Simulation summary

## Ca2Sn4Se5S (Cmmm)
HISS results
mixing enthalpy with respect to I4/mmm CaSn2S3 and I4/mmm CaSn2Se3: -1.450 meV atom⁻¹

## CaSn2Se2S (Amm2)
optB88-vdW results
remark: doubtful: the cell and its end members may not have kept one structure
mixing enthalpy with respect to I4/mmm CaSn2S3 and I4/mmm CaSn2Se3: 6.538 meV atom⁻¹

## Ca2Sn4SeS5 (Cmmm)
HISS results
remark: doubtful: the cell and its end members may not have kept one structure
mixing enthalpy with respect to I4/mmm CaSn2S3 and I4/mmm CaSn2Se3: 14.71 meV atom⁻¹